First-principles data

r2SCAN meta-GGA predicts that interstitial O in amorphous InGaZnO4 (at a site where it rests at charge 0 as a peroxide ion, with O bonded to In at 2.12 Å, In at 2.16 Å, and O bonded to In at 2.11 Å) (remark: a learned potential made the glass; not checked against measurements, and a related check on crystals missed; a single hole may be bound too weakly; one site in one model) has an E_CBM - E(0/−1) of 1.08 eV, an E_CBM - E(−1/−2) of 0.67 eV, an E(0/−1) - E_VBM of 0.37 eV and an E(−1/−2) - E_VBM of 0.78 eV.
r²SCAN+rVV10//rev-vdW-DF2 predicts that MoCl5(g) + 5 SiH(CH3)3(g) → Mo(s) + 5 SiCl(CH3)3(g) + (5/2) H2(g) (remark: this method missed its lab check, putting depositions too far uphill) has an electronic contribution to the reaction energy of -4.60 eV, a ΔG at 200 °C with each gas at 1 bar of -5.26 eV, a ΔG at 300 °C with each gas at 1 bar of -5.38 eV and a ΔG at 400 °C with each gas at 1 bar of -5.51 eV.
HSE06 ΔSCF on r²SCAN+rVV10 geometries predicts that an N atom (in a molecule with no bond to the surface; bonded to H and 2 C; donating an H bond to O) of intact adsorbed imidazole on α-cristobalite SiO2(101) surface with 4.9 single silanol groups per nm² (surface concentration Γ = 0.61 nm⁻²) (remark: its lab check passed, but had no case like this) has a N 1s core ionization energy (relative to the vacuum level of the surface with no adsorbate, calibrated using one experimental peak) of 406.29 eV.
r²SCAN on HSE06 geometries predicts that interstitial Ni (Ni_i) in baddeleyite-type hafnium oxide (charge +1, spin 1/2, about Ci symmetry, nucleus: Ni with 4 O at 1.98 to 1.99 Å and 2 Hf at 2.47 to 2.48 Å, part of the defect and with the most spin) (remark: transition-metal guests' couplings missed their lab check; the orbital term is left out, and may be large) has a ⁶¹Ni anisotropic hyperfine interaction constant b (A_∥ = a + 2b) of 79.6 MHz.
HSE06 hybrid DFT gives interstitial Ta (Ta_i) in c-silicon (charge 0, spin 1/2, about C3v symmetry, nucleus: Si with 4 Si at 2.32 to 2.35 Å, 4.84 Å from the atom with the most spin) (remark: sensitive to the k-mesh) a spin-up minus spin-down electron count in the atom's Voronoi cell of 0.030 electrons, a net s-electron spin within the atom's projector augmented-wave sphere of 0.006 electrons and a N_p↑ − N_p↓ in the atom's PAW sphere of 0.013 electrons.
DFT (PBEsol) gives Ir on Co's site in hcp Co [P63/mmc] (remark: the same calculation in RPBE missed its lab check) an Ω_rel of 4.7 Å3, a slope of the defect formation energy versus biaxial strain in the (001) plane (tensile positive) of -111 meV/% and a slope of defect formation energy vs. axial tensile strain, uniaxial stress in the [100] direction of -33 meV/%.
r²SCAN + T-matrix and Boltzmann transport predicts that Nb on Zn's site in wurtzite ZnO [P63mc] (charge +3, no free-carrier scattering, 1e20 defects/cm³, averaged over directions) (remark: this method missed its lab check on dopants that give free carriers; the defect's scattering is probably a little low; the change in the bonds probably reaches beyond the atoms calculated) has a lattice thermal conductivity κ_L at 200 K of 32.1 W/mK, a lattice thermal conductivity κ_L at 400 K of 18.4 W/mK and a lattice thermal conductivity κ_L at 600 K of 12.9 W/mK.
r2SCAN meta-GGA predicts that Os at the Zr position (OsZr) in m-zirconia (total magnetization (μB): 2 for q = +2, 3 for q = +1) (remark: a lower electronic state was found; the carrier changes its orbital on the way; the host also self-traps holes; such barriers missed their lab check, and real ones can be far lower) has a Marcus barrier for hole capture in charge state +1 of 0.03 eV.
RPBE on r²SCAN geometries predicts that vacancy-mediated migration of Si in ditantalum nitride (Ta2N) [P-31m] (at a Ta lattice site with a paired Ta vacancy, rich limits bounded by the pure elements or by spontaneously forming vacancies, no competing compounds included) (remark: the same calculation in r2SCAN missed its lab check; diffusion in real samples may be far faster) has an E_a for diffusion, equilibrium c_v, Ta-rich of 4.55 eV and an E_a for diffusion, equilibrium c_v, N-rich of 3.38 eV.
RPBE on r²SCAN geometries gives Fe on Hf's site at the I2 stacking fault on (0001) in Hf [P63/mmc] (remark: not checked against measurements) an E_seg at the site nearest the fault plane, negative for binding of -0.169 eV.
B2GP-PLYP-D3(BJ)//ωB97X-D3(BJ) predicts that the gas-phase ion-pair formation e⁻ + CaCl2 → CaCl⁺ + Cl⁻ + e⁻ (remark: not checked against measurements) has an E_th (thermochemical, 0 K) of 7.34 eV.
HSE06 hybrid DFT gives a pair made of interstitial F and P at the N position (F_i–P_N) in wurtzite gallium nitride [P6_3mc] (charge 0, spin 1/2, about Cs symmetry, nucleus: Ga with 4 N at 1.96 to 1.98 Å, 3.18 Å from the atom with the most spin) (remark: this charge is never the stable one; rough, as it's sensitive to the k-mesh; the isotropic part lacks core polarization) an isotropic hyperfine parameter a(⁶⁹Ga) of -7.75 MHz and a b(⁶⁹Ga) (axial hf term, A∥ = a + 2b) of 0.44 MHz.
transition-state theory on ωB97M-V//r²SCAN+rVV10 with a CCSD(T) cluster correction gives the reaction N-H* + SiH2Cl2 → N-SiH2Cl* + HCl (first ligand exchange) on β-Si3N4(0001) with 6.0 NH2 and 6.0 NH per nm² (1.50 nm² cell) (remark: r2SCAN+rVV10 missed its lab check on barriers; the products lie above the transition state; the saddle may be that of another motion) a base-10 logarithm of the per-site rate (s⁻¹, per free site) of barrier crossing from the gas at 1 Torr and 100 °C of 1.0, a base-10 logarithm of the per-site rate (s⁻¹, per free site) of barrier crossing from the gas at 1 Torr and 200 °C of 0.7, a base-10 logarithm of the per-site rate (s⁻¹, per free site) of barrier crossing from the gas at 1 Torr and 300 °C of 0.6, a base-10 logarithm of the per-site rate (s⁻¹, per free site) of barrier crossing from the gas at 1 Torr and 400 °C of 0.5, a common logarithm of the rate constant in s⁻¹ for the adsorbed reactant to cross the barrier at 100 °C of 8.1 and a common logarithm of the rate constant in s⁻¹ for the adsorbed reactant to cross the barrier at 200 °C of 9.0.
r2SCAN meta-GGA gives F on O's site in amorphous In-Ga-Zn oxide (In:Ga:Zn = 10:1:1) (at an O site originally bonded to In at 2.09 Å, In at 2.15 Å, In at 2.26 Å, In at 2.42 Å, Fermi level at the conduction band minimum, against ½F2 and ½O2) (remark: a learned potential made the glass; not checked against measurements; one site in one model; in a larger cell the conduction band may take its electrons) a charged-state formation energy (q = -1) of 1.22 eV.
PBEsol on HSE06 geometries gives a pair made of interstitial O and O at the C position (O_i–O_C) in 4H-silicon carbide [P6_3mc] (4H polytype, charge +1, spin 1/2, on the hexagonal site of C, about Cs symmetry, nucleus: Si with 3 C at 1.87 to 1.89 Å, with the most spin) (remark: this charge is never the stable one; the isotropic part lacks core polarization) a ²⁹Si isotropic hf coupling (A_xx + A_yy + A_zz)/3 of -371 MHz and a ²⁹Si dipolar hyperfine coupling T (A∥ = a_iso + 2T) of -51.3 MHz.
DFT (PBEsol) predicts that Cd-substituted m-phase Hf0.5Zr0.5O2 (P21/c) with a Cd cation fraction of 9.38% and a compensating O-vacancy fraction of 4.69% (cell and ions relaxed to zero stress, single Zr15Hf14Cd3O61 SQS cell) has an ε_r^S (static, mean) of 19.7, a lowest principal low-frequency permittivity at constant strain, electronic plus ionic of 17.2, an ε_2^S (static, ε_1^S ≤ ε_2^S ≤ ε_3^S, principal values) of 20.3 and a largest eigenvalue of the static dielectric tensor at fixed strain of 21.6.